At the PBEsol on HSE06 geometries level, the As self-interstitial (As_i) in zinc-blende AsGa (charge 0, spin 1/2, about Cs symmetry, nucleus: As with 4 Ga at 2.42 to 2.46 Å, 4.03 Å from the atom with the most spin, mean of 2 alike) (remark: the isotropic part lacks core polarization; in a test radical the isotropic part was over 25% off the all-electron value) shows a Fermi contact hyperfine constant of ⁷⁵As of 35.7 MHz and an axial hyperfine interaction parameter b for ⁷⁵As (where A∥ = a + 2b) of 3.68 MHz.